formula, symmetry, case, theory, remark, result
FeAl₆, "Cmcm, #63", -, HSE12, -, density of states within about 0.4 eV of the Fermi energy 0.226 states/eV per atom
ScFe₁₂, "I4/mmm, #139", "Cr substituting for Fe (site 3 of 3), site fraction 1/24", r²SCAN, doubtful: it includes the strain energy of another functional's geometry, ΔE_sub 0.1 eV
Ba4TeI4, C2/m, "(001) surface, 10.3 Å film", BEEF-vdW, -, density of states within about 0.2 eV of the Fermi energy 0.551 states/eV per atom
Ti2VC2, C2/m, "neutral V-on-Ti antisite (4-fold site), 30-atom cell, from the pure elements", HSE, doubtful: it includes the strain energy of another functional's geometry, E_form 0.5 eV
Mg₆Pt₂Ag (101̄0), "P3̄m1, #164", slab thickness = 8.0 Å, r²SCAN, -, surface energy γ 1.1 J/m^2
CaInO2Cl, C2/m, "neutral Cl vacancy, 30-atom cell, from the pure elements", optB86b-vdW, doubtful: it includes the strain energy of another functional's geometry, E_form 4.2 eV
BaPt₂Sb₂, "C2/m, #12", -, HSE, -, density of states within about 0.2 eV of the Fermi energy 0.466 states/eV per atom
MgHg₄SeTe₄, "Imm2, #44", "neutral Hg monovacancy (site 4 of 4), 30-atom supercell, referenced to the pure elements", r2SCAN+D3(BJ)-ATM, -, E_form 1.9 eV
Hf₄AlP (101), "P4/mcc, #124", slab thickness = 4.1 Å, r²SCAN, -, mean nearest-neighbor separation 2.696 Å; slab thickness between the outermost nuclei 2.619 Å; shortest interatomic distance d_min 2.633 Å
NbCo₄Ni, "F4̄3m, #216", "Ta substituting for Nb, site fraction 1/4", r2SCAN+rVV10, -, ΔE_sub -0.1 eV
SrCaNi₄Sn₂, "P6̄m2, #187", -, SevenNet-0 (machine-learned potential), -, c44 17.46 GPa; Hill-averaged Poisson ratio 0.299
Heusler LiNi₂Ge, -, "neutral Ni-on-Ge antisite defect, 32-atom supercell, referenced to the pure elements", HSE, doubtful: it includes the strain energy of another functional's geometry, E_form 2.3 eV
HfSeHBr, "R3m, #160", "two-dimensional structure, 1-layer slab", rev-vdW-DF2, -, average electron effective mass 0.41 m₀
FeIr₄Co₃, "I4/mmm, #139", "neutral Fe-on-Ir antisite defect, 32-atom supercell, referenced to the pure elements", GGA-PBEsol, -, E_form 0.1 eV
Sc₄MoAl₃, "I4/mmm, #139", "neutral Sc monovacancy, 32-atom supercell, referenced to the pure elements", r2SCAN+SOC, doubtful: it includes the strain energy of another functional's geometry, E_form 3.1 eV
Hf₄Zr₄Ir₄Co₃Ni, "P4̄3m, #215", -, HSE, not the ground state, volume 17 Å³/atom